Computed values

ωB97M-V//r2SCAN+rVV10 run on N,N'-dimethylacetamidine adsorbed on hydroxylated α-Al2O3(0001), with 15.3 bridging OH per nm², coverage 0.73 per nm², intact (remark: not checked against measurements) finished: E_ads (negative for stable adsorption) = -0.87 eV
CCSD(T)-corrected RPA+rSE//r2SCAN+rVV10 run on O adatom on amorphous SiO2 with 4.1 OH/nm², coverage 0.69 per nm² (remark: not checked against measurements; distant slab atoms move, so it may depend on the cell's size; one small patch, and a learned potential made the glass; the surface is metastable, as it has a lower form; a bond of the surface opens) finished: E_ads (negative for stable adsorption) = -1.69 eV
optB88-vdW//rev-vdW-DF2 run on adsorbed CO on Ru(0001) with preadsorbed N at 5.9 atoms/nm², 1.02 nm² cell (remark: the same calculation in rev-vdW-DF2 missed its lab check on clean surfaces) finished: adsorption energy (negative values indicate binding) = -1.87 eV, ΔE_ads relative to the clean surface (positive = weaker adsorption) = 0.11 eV
rev-vdW-DF2 run on SiH3Cl adsorbed on bare W(110), coverage 0.88 per nm², intact (remark: the same calculation in r2SCAN+rVV10 missed its lab check; at best metastable, as a reacted form is lower in r2SCAN+rVV10) finished: E_ads (negative for stable adsorption) = -2.74 eV
ωB97M-V//r2SCAN+rVV10 run on CoCp(CO)2 adsorbed on bare monoclinic ZrO2(-111), coverage 0.75 per nm², intact (remark: not checked against measurements) finished: E_ads (negative for stable adsorption) = -1.44 eV
rev-vdW-DF2//r2SCAN+rVV10 run on SiMe3(NMe2) adsorbed on Si(111), with one H on each top Si atom, coverage 0.87 per nm², intact (remark: not checked against measurements) finished: E_ads (negative for stable adsorption) = -0.41 eV
optB88-vdW//rev-vdW-DF2 run on atomic F surface species on the Si-terminated (111) face of CoSi2 (remark: the same calculation in rev-vdW-DF2 missed its lab check) finished: adsorption energy (negative values indicate binding) = -4.96 eV, energy of formation from HF(g) and H2(g) = -1.17 eV
ωB97M-V//r2SCAN+rVV10 run on EtSH adsorbed on fluorinated monoclinic HfO2(001), with 7.6 bridging F per nm², coverage 0.95 per nm², intact (remark: not checked against measurements; one of several forms of this termination; the surface is metastable, as it has a lower form) finished: E_ads (negative for stable adsorption) = -1.18 eV
rev-vdW-DF2 run on adsorbed SiH4 on Mo(110) with preadsorbed Br at 3.6 atoms/nm², 1.12 nm² cell (remark: this method missed its lab check on clean surfaces; an adsorbed state may be short-lived; it may split as it lands) finished: adsorption energy (negative values indicate binding) = -2.19 eV, ΔE_ads relative to the clean surface (positive = weaker adsorption) = 0.26 eV
optB88-vdW//rev-vdW-DF2 run on atomic I adsorbed on Ni/Si-terminated NiSi(010) (axes b < a < c) (remark: the same calculation in rev-vdW-DF2 missed its lab check) finished: adsorption energy (negative values indicate binding) = -2.66 eV, energy of formation from HI(g) and H2(g) = -1.58 eV
RPBE-D3//r2SCAN+rVV10 run on O2 on bare hex-La2O3(0001), coverage 0.83 per nm², intact (remark: not checked against measurements) finished: E_ads (negative for stable adsorption) = -0.07 eV
r2SCAN+rVV10 run on InMe3 adsorbed on amorphous Si3N4 with 4.3 NH2 and 4.3 NH per nm², coverage 0.86 per nm², intact (remark: not checked against measurements; one small patch, and a learned potential made the glass; the surface is metastable, as it has a lower form; at best metastable, as a reacted form is lower in r2SCAN+rVV10) finished: E_ads (negative for stable adsorption) = -1.26 eV
r2SCAN+rVV10 run on AlEt3 adsorbed on a free monolayer of MoS2, coverage 0.72 per nm², intact (remark: not checked against measurements; counts from the monomer, though the vapour can be largely dimers) finished: E_ads (negative for stable adsorption) = -0.75 eV
optB88-vdW//rev-vdW-DF2 run on Al(CH3)2Br(ads) on Al3Ta(110) with Al termination (remark: the same calculation in rev-vdW-DF2 missed its lab check) finished: adsorption energy (negative values indicate binding) = -1.52 eV, energy of formation from Al(s), HBr(g), CH4(g) and H2(g) = -1.58 eV
r2SCAN+rVV10//rev-vdW-DF2 run on chd adsorbed on Si-terminated C49-TiSi2(021) (axes a < c < b), chd: 1,3-cyclohexadiene (remark: the same calculation in rev-vdW-DF2 missed its lab check) finished: adsorption energy (negative values indicate binding) = -1.58 eV, energy of formation from CH4(g) and H2(g) = 5.82 eV
r2SCAN+rVV10 run on aniline adsorbed on Ge(100)-(2×1), with one OH and one H on each dimer, and every OH on the same side of the row, coverage 0.78 per nm², intact (remark: not checked against measurements) finished: E_ads (negative for stable adsorption) = -0.79 eV
ωB97M-V//r2SCAN+rVV10 run on RuO4 adsorption on clean P4_2/mnm SnO2(110), coverage 0.78 per nm², intact (remark: not checked against measurements; depends on the slab's thickness) finished: E_ads (negative for stable adsorption) = -1.09 eV
ωB97M-V//r2SCAN+rVV10 run on atomic Cl adsorbed on GaAs(100)-(2×2), ending in As-S pairs, coverage 0.78 per nm² (remark: not checked against measurements) finished: E_ads (negative for stable adsorption) = -1.96 eV, ΔE_ads relative to ½ Cl2(g) = -0.71 eV
RPBE-D3//r2SCAN+rVV10 run on AlMe2Cl adsorbed on bare tetragonal SrTiO3(001), TiO2-ended, coverage 0.83 per nm², intact (remark: not checked against measurements; partly dissociated, with a bond stretched by over 18%; the real surface's reconstruction is left out; counts from the monomer, though the vapour can be largely dimers; at best metastable, as a reacted form is lower in r2SCAN+rVV10) finished: E_ads (negative for stable adsorption) = -2.31 eV
r2SCAN+rVV10 run on SiMe2(NMe2)2 adsorbed on a free monolayer of h-BN, coverage 0.74 per nm², intact (remark: not checked against measurements) finished: E_ads (negative for stable adsorption) = -0.49 eV
ωB97M-V//r2SCAN+rVV10 run on Si(OEt)4 adsorbed on hydroxylated bixbyite Y2O3(111), with 3.1 bridging OH per nm², coverage 0.52 per nm², intact (remark: not checked against measurements) finished: E_ads (negative for stable adsorption) = -2.72 eV
HSE06-D3//r2SCAN+rVV10 run on N2O on the clean wurtzite ZnO(10-10) surface, coverage 0.75 per nm², intact finished: E_ads (negative for stable adsorption) = -0.46 eV
r2SCAN+rVV10 run on SiH3(NiPr2) adsorbed on the bare (111) facet of Ni, coverage 1.20 per nm², intact (remark: this method missed its lab check; at best metastable, as a reacted form is lower in r2SCAN+rVV10) finished: E_ads (negative for stable adsorption) = -0.94 eV
ωB97M-V//r2SCAN+rVV10 run on WF6 adsorbed on the clean α-MoO3(010) surface, coverage 0.77 per nm², intact (remark: not checked against measurements) finished: E_ads (negative for stable adsorption) = -0.38 eV